DFT results

tetragonal CrPt₆Sn in P4/mmm by MS1 => volume 15.1 A^3/atom
HfTa3Nb4 in I41/amd by PET-OMat-S (machine-learned potential) => volume 18.7 A^3/atom
orthorhombic LaCoRhPt₃ in Imma by SevenNet-l3i5 (machine-learned potential) (remark: not the ground state) => volume 18.1 A^3/atom
triclinic CsGeS₃ in P1̄ by PET-OMat-S (machine-learned potential) => volume 31.1 A^3/atom
rhombohedral Y₂IrCu₃ in R3̄m by r²SCAN => volume 16.8 A^3/atom
monoclinic ordered WGe₀.₇₅Si₁.₂₅ in Cm by PET-MAD-S 1.6 (machine-learned potential) => volume 14.0 A^3/atom
D03 Fe₃Al, under biaxial strain of +1% in the (111) plane by r²SCAN (remark: doubtful) => volume 12.3 A^3/atom
rhombohedral Ag₈In₃Sn in R3m by SG4 => volume 19.4 A^3/atom
orthorhombic AgHg₂InSe₄ in Fmm2 by GAM => volume 31.9 A^3/atom
orthorhombic In₂SnGeGa₂S₆ in Amm2 by PET-OMat-S (machine-learned potential) => volume 21.6 A^3/atom
InGa5B2P8 in R3m, +0.8% uniaxial strain along [0001] by PET-OMAD-S (machine-learned potential) => volume 18.5 A^3/atom
Hf2TiS4Se2 in P-3m1 by r2SCAN+D3(BJ) => volume 22.1 A^3/atom